{"formula": "Zr7HfN8O4", "sg": "Imm2, No. 44", "xc": "DD-PBE0", "calculated band gap [eV]": 3.0}
{"formula": "LaAgTiO4", "sg": "P4/nmm", "case": "at 6 GPa", "xc": "HSE06", "calculated band gap [eV]": 3.2}
{"formula": "InZr2Te4", "sg": "P2/m, No. 10", "xc": "r2SCAN+SOC", "calculated band gap [eV]": 0.0}
{"formula": "tetragonal YOCl", "sg": "P4/nmm", "xc": "HSE06", "calculated band gap [eV]": 6.4}
{"formula": "InAu2Ti3", "sg": "P4/mmm, No. 123", "case": "under 16 GPa pressure", "xc": "HSE06", "calculated band gap [eV]": 0.0}
{"formula": "NbRb3Te4", "sg": "I-43m, No. 217", "xc": "HSE06", "calculated band gap [eV]": 1.8}
{"formula": "SnMgSe2", "sg": "P4/mmm, No. 123", "case": "at the lattice parameters of MgPbSe2", "xc": "PBEsol", "calculated band gap [eV]": 0.0}
{"formula": "Sn2YNaO6", "sg": "P4/mmm, No. 123", "case": "at the lattice parameters of NaLaSn2O6", "xc": "PBEsol", "calculated band gap [eV]": 1.3}
{"formula": "PtSn2HfS8", "sg": "P3m1, No. 156", "case": "+3.6% biaxial strain parallel to (0001), zero out-of-plane strain", "xc": "evGW0@PBEsol", "calculated band gap [eV]": 1.3}
{"formula": "TlY3", "sg": "Pm-3m, No. 221", "case": "biaxial ε∥ = -1.5%, (111) plane", "xc": "HSE06", "calculated band gap [eV]": 0.0}
{"formula": "Ir2B3", "sg": "P63/mmc, No. 194", "xc": "HSE03", "calculated band gap [eV]": 0.0}
{"formula": "BaSiCl6", "sg": "Fm-3m, No. 225", "xc": "PBEsol+D3", "calculated band gap [eV]": 2.9}